alpha-germanium, fluorine–bismuth complex (F<sub>i</sub>–Bi<sub>Ge</sub>), at the measured lattice, charge 0, atom: Bi with 4 Ge at 2.68 to 2.80 Å, part of the defect; r2SCAN ΔSCF (remark: such values missed their lab check, which had only other elements; one k-point can split like atoms by about 0.3 eV; the frozen core may make Bi's shifts too large); Bi 4f XPS chemical shift vs. Bi on the Ge site (q = +1): -0.48 eV; Bi 4f initial-state CLS vs. Bi_Ge (q = +1): -0.48 eV; final-state contribution to the Bi 4f core-level shift relative to Bi on the Ge site in charge state +1: 0.00 eV